First-principles data

According to PBEsol, rock salt NaBr (space group Fm-3m) (under uniaxial strain of -1% in the [110] direction) has an effective mass of electrons of 0.31 m0.
According to LDA, Ca6SnO8 (space group Fm-3m) (at a pressure of 3 GPa) has a computed direct gap E_g,dir of 3.357 eV.
At the HSE06 level, LiBa4AgC2O10 (space group I-42m) shows a formation energy from the elements of -2.10 eV atom⁻¹.
According to r2SCAN, YSc2InN4 (space group Pmm2) has a distance from scandium to the furthest atom in its first coordination sphere of 2.331 angstrom.
At the HISS level, Au2Al2SeS3 (space group C2) (lattice parameters set to Ag2Al2SeS3 values) shows a computed E_g of 2.87 eV.
At the r2SCAN level, Sr2AuO2F (space group R-3m) (remark: doubtful) shows a harmonic average of the effective mass of holes over crystal directions of 5.629 m0.
According to r2SCAN+D3(BJ), ZrTiAg (space group I4mm) (under uniaxial strain of -1% in the [100] direction) has a D(E) averaged from about 0.2 eV below to about 0.2 eV above E_F of 0.646 states/eV per atom, an avg. Fermi velocity v_F of 3.435 10⁵ m/s, an E(ε) − E(0) of 0.675 meV/atom and a σ_uniaxial (tensile > 0) of -1.169 GPa.
At the r2SCAN level, In3Ga2P2Sb3 (space group R3m) (remark: doubtful: differences from other cells or methods may come from unequal k-meshes, smearings or other settings; without LO-TO splitting) shows a top zone-centre optical mode of 345 cm⁻¹.